First-principles data

r2SCAN meta-GGA gives TaNb9 (space group No. 123) a plasma frequency of 7.98 eV, a rms Fermi velocity of 5.64 ×10⁵ m/s, a resistivity times mean free path of 4.66 ×10⁻¹⁶ Ω m², a lowest plasma frequency of 7.45 eV, a highest plasma frequency of 8.23 eV and a resistivity times mean free path along best axis of 4.28 ×10⁻¹⁶ Ω m².
r2SCAN meta-GGA gives LaPt2Al3 (space group No. 191) a plasma frequency of 5.58 eV, a rms Fermi velocity of 6.76 ×10⁵ m/s, a resistivity times mean free path of 12.0 ×10⁻¹⁶ Ω m², a lowest plasma frequency of 5.49 eV, a highest plasma frequency of 5.75 eV and a resistivity times mean free path along best axis of 11.5 ×10⁻¹⁶ Ω m².
r2SCAN meta-GGA predicts that Rh4Sn3Sb (space group No. 6) has a plasma frequency of 4.42 eV, a rms Fermi velocity of 5.44 ×10⁵ m/s, a resistivity times mean free path of 15.0 ×10⁻¹⁶ Ω m², a lowest plasma frequency of 2.75 eV, a highest plasma frequency of 5.61 eV and a resistivity times mean free path along best axis of 10.1 ×10⁻¹⁶ Ω m².
r2SCAN meta-GGA gives La7Rh2Ge2 (space group Imm2) a plasma frequency of 1.58 eV, a rms Fermi velocity of 1.93 ×10⁵ m/s, a resistivity times mean free path of 41.9 ×10⁻¹⁶ Ω m², a lowest plasma frequency of 1.33 eV, a highest plasma frequency of 1.96 eV and a resistivity times mean free path along best axis of 28.5 ×10⁻¹⁶ Ω m².
r2SCAN meta-GGA predicts that Nb2Pd9Cu (space group P4/mmm) has a plasma frequency of 2.92 eV, a rms Fermi velocity of 3.92 ×10⁵ m/s, a resistivity times mean free path of 27.1 ×10⁻¹⁶ Ω m², a lowest plasma frequency of 2.05 eV, a highest plasma frequency of 3.27 eV and a resistivity times mean free path along best axis of 21.7 ×10⁻¹⁶ Ω m².
r2SCAN meta-GGA predicts that YAu5 (space group No. 8) has a plasma frequency of 3.51 eV, a rms Fermi velocity of 4.21 ×10⁵ m/s, a resistivity times mean free path of 18.8 ×10⁻¹⁶ Ω m², a lowest plasma frequency of 3.32 eV, a highest plasma frequency of 3.66 eV and a resistivity times mean free path along best axis of 16.8 ×10⁻¹⁶ Ω m².
r2SCAN meta-GGA gives Y2Ru4Ge3P (space group P4mm) a plasma frequency of 4.36 eV, a rms Fermi velocity of 5.30 ×10⁵ m/s, a resistivity times mean free path of 15.0 ×10⁻¹⁶ Ω m², a lowest plasma frequency of 3.80 eV, a highest plasma frequency of 5.31 eV and a resistivity times mean free path along best axis of 11.0 ×10⁻¹⁶ Ω m².
r2SCAN meta-GGA gives Co5In6 (space group No. 71) a plasma frequency of 2.63 eV, a rms Fermi velocity of 3.32 ×10⁵ m/s, a resistivity times mean free path of 26.0 ×10⁻¹⁶ Ω m², a lowest plasma frequency of 2.46 eV, a highest plasma frequency of 2.72 eV and a resistivity times mean free path along best axis of 25.0 ×10⁻¹⁶ Ω m².
r2SCAN+rVV10 gives RbNaPdSb2 (space group No. 63) a plasma frequency of 1.96 eV, a rms Fermi velocity of 4.61 ×10⁵ m/s, a resistivity times mean free path of 60.7 ×10⁻¹⁶ Ω m², a lowest plasma frequency of 0.38 eV, a highest plasma frequency of 2.61 eV and a resistivity times mean free path along best axis of 38.1 ×10⁻¹⁶ Ω m².
r2SCAN meta-GGA gives ScMn3Ni8 (space group P3m1) a plasma frequency of 3.19 eV, a rms Fermi velocity of 2.15 ×10⁵ m/s, a resistivity times mean free path of 15.0 ×10⁻¹⁶ Ω m², a lowest plasma frequency of 2.73 eV, a highest plasma frequency of 3.40 eV and a resistivity times mean free path along best axis of 14.3 ×10⁻¹⁶ Ω m².
r2SCAN meta-GGA predicts that CuRh(SO4)2 (space group No. 12) has a plasma frequency of 0.60 eV, a rms Fermi velocity of 1.62 ×10⁵ m/s, a resistivity times mean free path of 252 ×10⁻¹⁶ Ω m², a lowest plasma frequency of 0.22 eV, a highest plasma frequency of 0.82 eV and a resistivity times mean free path along best axis of 135 ×10⁻¹⁶ Ω m².
r2SCAN meta-GGA gives Hf3Ti2In (space group Cmmm) a plasma frequency of 2.36 eV, a rms Fermi velocity of 2.59 ×10⁵ m/s, a resistivity times mean free path of 24.3 ×10⁻¹⁶ Ω m², a lowest plasma frequency of 1.82 eV, a highest plasma frequency of 2.65 eV and a resistivity times mean free path along best axis of 20.3 ×10⁻¹⁶ Ω m².
r2SCAN meta-GGA predicts that EuIrP (space group No. 198) has a plasma frequency of 2.04 eV, a rms Fermi velocity of 2.06 ×10⁵ m/s, a resistivity times mean free path of 36.7 ×10⁻¹⁶ Ω m² and a spin polarisation of current of -54 %.
r2SCAN meta-GGA predicts that SrLaAgGe (space group No. 216) has a plasma frequency of 2.28 eV, a rms Fermi velocity of 5.86 ×10⁵ m/s and a resistivity times mean free path of 59.8 ×10⁻¹⁶ Ω m².
r2SCAN meta-GGA predicts that Cr3Co2N (space group No. 213) has a plasma frequency of 1.28 eV, a rms Fermi velocity of 1.18 ×10⁵ m/s, a resistivity times mean free path of 39.1 ×10⁻¹⁶ Ω m² and a spin polarisation of current of 51 %.
r2SCAN meta-GGA predicts that Zr2Ag3 (space group No. 129) has a plasma frequency of 2.90 eV, a rms Fermi velocity of 4.59 ×10⁵ m/s, a resistivity times mean free path of 27.9 ×10⁻¹⁶ Ω m², a lowest plasma frequency of 2.05 eV, a highest plasma frequency of 3.24 eV and a resistivity times mean free path along best axis of 22.3 ×10⁻¹⁶ Ω m².